DFT results

Formula & Method & Remark & Result \\
\hline
Fm-3m Al(100) on Fdd2 Sr3P4(110) & r2SCAN+rVV10 with HSE06 band edges & this method failed a lab check: a barrier's change between two metals on one substrate & electron barrier 0.63 eV; hole barrier 0.87 eV \\
crystalline Os3Ti on amorphous HfO2 & r2SCAN with HSE06 band edges & a learned potential made the glass; doubtful & hole barrier 3.571 eV \\